Compound; System; Functional; Remark; Isotropic part of the hyperfine interaction with cadmium-111 [MHz]; Anisotropic ¹¹¹Cd hyperfine coupling constant b (A∥ = a + 2b) [MHz]
hexagonal gallium nitride; Cd_Ga–Cd_Ga complex, charge -1, spin 1/2, about Cs symmetry, nucleus: Cd with 4 N at 2.15 to 2.19 Å, part of the defect, 2.19 Å from the atom with the most spin, the higher in isotropic coupling's size of 2 such; PBEsol on HSE06 geometries; the isotropic part lacks core polarization; 129; -24.3